| compound | symmetry | case | functional | remark | result |
|---|---|---|---|---|---|
| chalcopyrite zinc silicon arsenide | - | Ga atom occupying a Si lattice site | a hydrogen-like model (on r²SCAN's band mass) | a hydrogen-like estimate | defect's acceptor level, above the valence-band top 0.03 eV; defect's deepest level, from the nearer band edge 0.03 eV |
| Zr2CTe | P63/mmc | - | DFT-r2SCAN | - | energy of formation -1.05 eV/atom |
| fergusonite lutetium niobate | - | Ge atom occupying a Nb lattice site | the study of a defect (r²SCAN, along one configuration coordinate) | - | width of the defect's emission band at half its height, at 300 K 0.69 eV; defect's Huang-Rhys factor 30.3 |
| InZr3N2 | P63/mmc | - | DFT-PBEsol | - | bulk modulus 171 GPa |